DFT results

Crystal & Method & log₁₀(ρc in Ω·cm²) \\
\hline
B_Si at the a-Ti₀.₅₀Si₀.₅₀/Si contact (plane 4, site 4, 4 Si neighbours, sample 14) & a tunnelling model on HSE06 + spin-orbit coupling & -9.14 \\
substitutional In on Si site 4 (1 Hf and 4 Si neighbors) in layer 2 of the a-Hf₀.₅₀Si₀.₅₀/Si interface (sample 4) & a tunnelling model on HSE06 + spin-orbit coupling & -8.53 \\
S for Si in plane 3 (site 1, with 4 Si as neighbours) at a contact of amorphous Ti0.50Si0.50 on Si, sample 17 & a tunnelling model on r2SCAN (VASP, relaxed) & -9.49 \\
substitutional Ga on Si site 4 (2 Ti and 4 Si neighbors) in layer 2 of the a-Ti₀.₅₀Si₀.₅₀/Si interface (sample 1) & a tunnelling model on r2SCAN (VASP, relaxed) & -8.63 \\